First-principles data

According to DFT-r2SCAN, antiperovskite La$_3$InO (space group Pm$\bar{3}$m) has an atomic volume of 26.3 A^3/atom.

According to DFT-r2SCAN, TiTc3 (space group R-3m) has a ΔE$_f$ of -0.25 eV per atom.

According to r2SCAN, quasi-harmonic to first order, CaAl$_2$Sb$_2$O$_7$ (space group R32) has a mean linear thermal expansion coefficient at 300 K from r2SCAN of 6.3 ppm/°C, a mean linear CTE (300–1000 K, r2SCAN) of 7.7 ppm/°C and a mode-averaged Grüneisen parameter at 300 K calculated with the r²SCAN functional of 0.62.

According to r2SCAN+rVV10, LiTl3Bi (space group I4mm) has a ΔE$_f$ of -0.06 eV per atom.

At the DFT-r2SCAN level, CaPt$_2$Si (space group I4/mcm) shows a solar absorptance α$_s$ (flat surface) of 40 %, a −ε$_1$/ε$_2$ at 633 nm of 0.04, a R at 633 nm of 54 % and a luminous transmittance in daylight (10 nm film) of 27 %.

According to r2SCAN+rVV10, Li$_2$HfI$_6$ (space group P$\bar{3}$1m) has an atomic volume of 33.9 A^3/atom.

At the DFT-r2SCAN level, CsAsF6 (space group R-3) shows a low-frequency dielectric constant of 4.5.

At the r2SCAN+rVV10 level, Tl2TeS3 (space group Pnma) shows a min ω$_{opt}$(Γ) of -18 1/cm and a highest optical phonon frequency for q → 0 including the nonanalytic term of 370 1/cm.